First-principles data

| Compound | Method | Remark | Index of refraction at 1550 nm |
|---|---|---|---|
| amorphous P11Si7Se82 | r2SCAN with HSE06's shift | a learned potential made the glass | 2.565 |
| amorphous As45Se38S17 | r2SCAN with HSE06's shift | a learned potential made the glass | 2.827 |
| amorphous Ge33Se54Te13 | r2SCAN with HSE06's shift | a learned potential made the glass | 2.738 |
| amorphous Si28Se72 | r2SCAN with HSE06's shift | a learned potential made the glass | 2.157 |
| amorphous As29Te56Se15 | r2SCAN with HSE06's shift | a learned potential made the glass | 4.266 |
| amorphous Ge46Se40S14 | r2SCAN with HSE06's shift | a learned potential made the glass | 3.278 |
| amorphous Sb53Se47 | r2SCAN with HSE06's shift | a learned potential made the glass | 4.395 |
| amorphous Ge39Se54Te7 | r2SCAN with HSE06's shift | a learned potential made the glass | 2.831 |
| amorphous Ge42Sb21Te37 | r2SCAN with HSE06's shift | a learned potential made the glass | 5.266 |
| amorphous Sb27As18Se55 | r2SCAN with HSE06's shift | a learned potential made the glass | 3.286 |
| amorphous Ga22Se78 | r2SCAN with HSE06's shift | a learned potential made the glass | 2.660 |
| amorphous Ge29As26Se30Te15 | r2SCAN with HSE06's shift | a learned potential made the glass | 3.460 |
| amorphous Ge32S39Te29 | r2SCAN with HSE06's shift | a learned potential made the glass | 2.881 |
| amorphous As24S76 | r2SCAN with HSE06's shift | a learned potential made the glass | 2.309 |
| amorphous Sb32Te68 | r2SCAN with HSE06's shift | a learned potential made the glass | 5.109 |
| amorphous As43Te32Se25 | r2SCAN with HSE06's shift | a learned potential made the glass | 3.811 |
| amorphous As45Te29Se26 | r2SCAN with HSE06's shift | a learned potential made the glass | 3.642 |
| amorphous Ga23Ge8Te48Se21 | r2SCAN with HSE06's shift | a learned potential made the glass | 3.736 |
| amorphous Ge28As15Se57 | r2SCAN with HSE06's shift | a learned potential made the glass | 2.756 |
| amorphous Si28Te72 | r2SCAN with HSE06's shift | a learned potential made the glass | 2.948 |
| amorphous Ge36As30Se34 | r2SCAN with HSE06's shift | a learned potential made the glass | 3.710 |
| amorphous Ge43Sb18Te39 | r2SCAN with HSE06's shift | a learned potential made the glass | 5.237 |
| amorphous Ge24As22S29Se25 | r2SCAN with HSE06's shift | a learned potential made the glass | 2.596 |
| amorphous Sb46Ge20Se34 | r2SCAN with HSE06's shift | a learned potential made the glass | 4.726 |
| amorphous Sb51Se49 | r2SCAN with HSE06's shift | a learned potential made the glass | 4.108 |
| amorphous Sb14Si10Te61Se15 | r2SCAN with HSE06's shift | a learned potential made the glass | 4.212 |
| amorphous Ge14Sb14Se72 | r2SCAN with HSE06's shift | a learned potential made the glass | 2.752 |
| amorphous Sb21Te47Se32 | r2SCAN with HSE06's shift | a learned potential made the glass | 4.392 |
| amorphous Ge25Se63Te12 | r2SCAN with HSE06's shift | a learned potential made the glass | 2.653 |
| amorphous Ge40S60 | r2SCAN with HSE06's shift | a learned potential made the glass | 2.443 |
| amorphous Si16As5Te56Se23 | r2SCAN with HSE06's shift | a learned potential made the glass | 3.651 |
| amorphous Sb38As15Se47 | r2SCAN with HSE06's shift | a learned potential made the glass | 3.640 |